At the r²SCAN+rVV10 level, Ba$_4$Bi$_2$O (space group I4mm, No. 107) shows a B/G of 1.70, a longitudinal elastic wave velocity (v$_l$) of 3.11 km/s, a shear-wave speed c$_s$ of 1.79 km/s, an average sound speed v$_{avg}$ of 1.99 km/s, a θ$_D$ of 177 K and a minimum lattice thermal conductivity κ$_{min}$ of 0.33 W/m-K. At the r²SCAN+rVV10 level, HfP$_2$S$_7$ (space group Fddd, No. 70) shows a B/G of 1.33, a longitudinal elastic wave velocity (v$_l$) of 3.49 km/s, a shear-wave speed c$_s$ of 2.14 km/s, an average sound speed v$_{avg}$ of 2.36 km/s, a θ$_D$ of 244 K and a minimum lattice thermal conductivity κ$_{min}$ of 0.52 W/m-K. At the r²SCAN+rVV10 level, Ag2InSbS4 (space group Pmn21) shows a B/G of 3.14, a longitudinal elastic wave velocity (v$_l$) of 3.54 km/s, a shear-wave speed c$_s$ of 1.67 km/s, an average sound speed v$_{avg}$ of 1.88 km/s, a θ$_D$ of 195 K and a minimum lattice thermal conductivity κ$_{min}$ of 0.46 W/m-K. According to r²SCAN, K$_2$NdP$_5$O$_{15}$ (space group Cc, No. 9) has a B/G of 1.87, a longitudinal elastic wave velocity (v$_l$) of 5.31 km/s, a shear-wave speed c$_s$ of 2.97 km/s, an average sound speed v$_{avg}$ of 3.30 km/s, a θ$_D$ of 407 K and a minimum lattice thermal conductivity κ$_{min}$ of 1.1 W/m-K. According to r²SCAN+rVV10, AgGaGeTe4 (space group I-4) has a B/G of 1.85, a longitudinal elastic wave velocity (v$_l$) of 3.16 km/s, a shear-wave speed c$_s$ of 1.77 km/s, an average sound speed v$_{avg}$ of 1.97 km/s, a θ$_D$ of 187 K and a minimum lattice thermal conductivity κ$_{min}$ of 0.38 W/m-K. At the r²SCAN level, LaMg$_2$Ni$_9$ (space group R$\bar{3}$m, No. 166) (remark: metallic, and in good metals electrons carry most of the heat) shows a B/G of 2.16, a longitudinal elastic wave velocity (v$_l$) of 5.53 km/s, a shear-wave speed c$_s$ of 2.96 km/s, an average sound speed v$_{avg}$ of 3.31 km/s, a θ$_D$ of 415 K and a minimum lattice thermal conductivity κ$_{min}$ of 1.1 W/m-K. At the r²SCAN level, HfNbSi$_2$ (space group Pmc2$_1$, No. 26) (remark: metallic, and in good metals electrons carry most of the heat) shows a B/G of 1.73, a longitudinal elastic wave velocity (v$_l$) of 6.09 km/s, a shear-wave speed c$_s$ of 3.47 km/s, an average sound speed v$_{avg}$ of 3.86 km/s, a θ$_D$ of 455 K and a minimum lattice thermal conductivity κ$_{min}$ of 1.1 W/m-K. According to r²SCAN+U, KNiGa2(PO4)3·2H2O (space group C2/c) has a B/G of 2.21, a longitudinal elastic wave velocity (v$_l$) of 6.14 km/s, a shear-wave speed c$_s$ of 3.26 km/s, an average sound speed v$_{avg}$ of 3.64 km/s, a θ$_D$ of 483 K and a minimum lattice thermal conductivity κ$_{min}$ of 1.4 W/m-K. According to r²SCAN, VWMo6 (space group Cmmm) (remark: metallic, and in good metals electrons carry most of the heat) has a B/G of 2.21, a longitudinal elastic wave velocity (v$_l$) of 6.29 km/s, a shear-wave speed c$_s$ of 3.34 km/s, an average sound speed v$_{avg}$ of 3.74 km/s, a θ$_D$ of 447 K and a minimum lattice thermal conductivity κ$_{min}$ of 1.2 W/m-K. According to r²SCAN, Sr$_2$NiRuIn$_4$ (space group Amm2, No. 38) (remark: metallic, and in good metals electrons carry most of the heat) has a B/G of 1.87, a longitudinal elastic wave velocity (v$_l$) of 3.60 km/s, a shear-wave speed c$_s$ of 2.01 km/s, an average sound speed v$_{avg}$ of 2.24 km/s, a θ$_D$ of 231 K and a minimum lattice thermal conductivity κ$_{min}$ of 0.51 W/m-K. According to r²SCAN, MgRh$_3$Al$_2$ (space group P4/mmm, No. 123) (remark: metallic, and in good metals electrons carry most of the heat) has a B/G of 1.67, a longitudinal elastic wave velocity (v$_l$) of 6.37 km/s, a shear-wave speed c$_s$ of 3.67 km/s, an average sound speed v$_{avg}$ of 4.08 km/s, a θ$_D$ of 508 K and a minimum lattice thermal conductivity κ$_{min}$ of 1.3 W/m-K. At the r²SCAN level, ScZrFeGe$_2$ (space group C2/m, No. 12) (remark: metallic, and in good metals electrons carry most of the heat) shows a B/G of 1.59, a longitudinal elastic wave velocity (v$_l$) of 5.84 km/s, a shear-wave speed c$_s$ of 3.42 km/s, an average sound speed v$_{avg}$ of 3.79 km/s, a θ$_D$ of 436 K and a minimum lattice thermal conductivity κ$_{min}$ of 1.1 W/m-K.